Simulation summary

Crystal	Symmetry	System	Theory	Remark	Activation energy for Hf-vacancy-mediated diffusion at equilibrium under Hf-rich conditions, referenced to the most stable site [eV]	Q (V_Hf mechanism, equilibrium, B-rich, from the most stable site) [eV]
HfB2	P6/mmm	dissolved Cr, Δμi ≤ 0 and vacancy E_f ≥ 0 as the only bounds on the rich limits, no limits from other compounds	PBEsol on r2SCAN geometries	the same calculation in r2SCAN missed its lab check; may not be converged with the cell's size; this route is in doubt	10.53	7.30